Calculated properties

When LuScAs2O8 (I-4m2) is calculated with HSE06 hybrid DFT, the volume is 12.1 A^3/atom.
When Ba2AgSb (barium silver antimonide) (Fm-3m, No. 225) is calculated with r2SCAN meta-GGA, the volume is 36.1 A^3/atom.
We ran vdW-DF on MoGaSb (I4mm) and found that its volume is 18.8 A^3/atom.
We ran DFT (PBEsol) on the Y-Ni-Bi compound YNiBi (P63/mmc, No. 194) and found that its volume is 21.5 A^3/atom.